DFT results

We ran DFT (r2SCAN) on Ca2PdSi in P21/m and found that its shear elastic modulus is 20 GPa and its Young's modulus is 52 GPa.
When MgMnTi2O6 in R3 is calculated with r2SCAN+U, the shear elastic modulus is 83 GPa and the Young's modulus is 215 GPa.
When antiperovskite MgCo3C in Pm-3m is calculated with DFT (r2SCAN), the shear elastic modulus is 107 GPa and the Young's modulus is 268 GPa.
When SrGaSn in P63/mmc is calculated with DFT (r2SCAN), the shear elastic modulus is 30 GPa and the Young's modulus is 74 GPa.
We ran DFT (r2SCAN) on ScAl7N8 in Cm and found that its shear elastic modulus is 109 GPa and its Young's modulus is 276 GPa.
When Mn2FeNbO6 in R3 is calculated with r2SCAN+U, the shear elastic modulus is 66 GPa and the Young's modulus is 175 GPa.
We ran DFT (r2SCAN) on BaCdPF in P4/nmm and found that its shear elastic modulus is 29 GPa and its Young's modulus is 74 GPa.
When Ta4NiGa in P4/mcc is calculated with DFT (r2SCAN), the shear elastic modulus is 131 GPa and the Young's modulus is 327 GPa.
We ran DFT (r2SCAN) on ZrIrBi in F-43m and found that its shear elastic modulus is 63 GPa and its Young's modulus is 165 GPa.
We ran DFT (r2SCAN) on AgBC4N4 in P-43m and found that its shear elastic modulus is 3 GPa and its Young's modulus is 9 GPa.
We ran DFT (r2SCAN) on CaGaSn in P63/mmc and found that its shear elastic modulus is 34 GPa and its Young's modulus is 81 GPa.
We ran DFT (r2SCAN) on rock-salt BaS and found that its shear elastic modulus is 26 GPa and its Young's modulus is 65 GPa.
When Ti6Pd7Al16 in Fm-3m is calculated with DFT (r2SCAN), the shear elastic modulus is 77 GPa and the Young's modulus is 194 GPa.
When Sr4OCl6 in P63mc is calculated with DFT (r2SCAN), the shear elastic modulus is 16 GPa and the Young's modulus is 42 GPa.
When FeVSbO6 in P42nm is calculated with r2SCAN+U, the shear elastic modulus is 114 GPa and the Young's modulus is 293 GPa.
We ran DFT (r2SCAN) on Sr2Fe2Ge2N in C2/m and found that its shear elastic modulus is 39 GPa and its Young's modulus is 95 GPa.
We ran DFT (r2SCAN) on AgP2 in P21/c and found that its shear elastic modulus is 29 GPa and its Young's modulus is 78 GPa.
When CuHgSe2 in I-42d is calculated with DFT (r2SCAN), the shear elastic modulus is 14 GPa and the Young's modulus is 38 GPa.
We ran DFT (r2SCAN) on Sc4HfN4 in R-3m and found that its shear elastic modulus is 95.7 GPa and its Young's modulus is 240 GPa.
We ran DFT (r2SCAN) on Mo3Si4 in I4/mmm and found that its shear elastic modulus is 175 GPa and its Young's modulus is 418 GPa.
We ran DFT (r2SCAN) on L12 VPt3 and found that its shear elastic modulus is 116 GPa and its Young's modulus is 302 GPa.
When NbV2O6 in P42/mnm is calculated with DFT (r2SCAN), the shear elastic modulus is 109 GPa and the Young's modulus is 283 GPa.
We ran r2SCAN+rVV10 on Sb2TeBr in R-3m and found that its shear elastic modulus is 13 GPa and its Young's modulus is 32 GPa.
When Ni5Ir in C2/m is calculated with DFT (r2SCAN), the shear elastic modulus is 106 GPa and the Young's modulus is 276 GPa.
We ran DFT (r2SCAN) on MnFeO(PO4) in Pnma and found that its shear elastic modulus is 41 GPa and its Young's modulus is 112 GPa.
We ran DFT (r2SCAN) on KLiZnS2 in I-4m2 and found that its shear elastic modulus is 19 GPa and its Young's modulus is 47 GPa.
When Ti2NbC3 in P-3m1 is calculated with DFT (r2SCAN), the shear elastic modulus is 207 GPa and the Young's modulus is 498 GPa.
When As2TeS2 in C2 is calculated with r2SCAN+rVV10, the shear elastic modulus is 14 GPa and the Young's modulus is 33 GPa.
We ran DFT (r2SCAN) on zircon-type ZrSiO4 and found that its shear elastic modulus is 106 GPa and its Young's modulus is 276 GPa. Measurements on ZrSiO4 (I41/amd) find a shear modulus of 109 GPa (zircon, single crystal, 298 K, isotropic average, nonmetamict) and a Young's modulus of 165 GPa (zircon, ceramic, 298 K).
We ran DFT (r2SCAN) on stannite CuZn2GaSe4 and found that its shear elastic modulus is 31 GPa and its Young's modulus is 81 GPa.
When NaBeP in P63/mmc is calculated with DFT (r2SCAN), the shear elastic modulus is 43 GPa and the Young's modulus is 103 GPa.
We ran DFT (r2SCAN) on KTaOCl4 in C2 and found that its shear elastic modulus is 11 GPa and its Young's modulus is 26 GPa.